Calculated properties

We ran r2SCAN+U on Bi2NiGeO6 [R3, #146] (calculated at 300 K) and found that its cubic forces at classical thermal displacements percent of harmonic is 15, its four phonon percent of heat carrying phonons scattering is 7 and its tunnelling percent of conductivity is 12.
When YCuZnAs2 [P3m1] is calculated with r2SCAN, the largest shear thickness coupling k2 is 4.5 %, the largest clamped film e31f is 0.71 C/m² and the largest harvesting figure is 2.1 GPa.